Electrons in CuZn2AlTe4 in I-42m was studied in HSE06+SOC, where its maximum S²σ/τ at 300 K for abs(S) ≥ 100 μV/K equals 3.8 ×10¹⁰ W/(m K² s) and its maximum S²σ/τ at 600 K for abs(S) ≥ 100 μV/K equals 67 ×10¹⁰ W/(m K² s).